BEEF-vdW predicts that a (110)-oriented film of WIr3Co2 (film thickness ~8 Å, plane indexed on the ordered lattice, Cu replacing the outermost Co atoms) (remark: doubtful) has a workfunction of 5.05 eV.

PET-MAD-S 1.6 (machine-learned potential) gives monoclinic ordered Ba0.75Sr0.25CdSbBr (space group Pm, #6) an incompressibility of 27 GPa.

DFT (PBEsol) predicts that triclinic In7N2P3As2 (space group P1, #1) has a computed energy of the lowest unoccupied state relative to the highest occupied state of 0.000 eV.

DFT (PBEsol) predicts that tetragonal CaZrIr2 (space group P4/mmm, #123) (remark: without LO-TO splitting) has an ω_max(Γ) of 261 cm-1.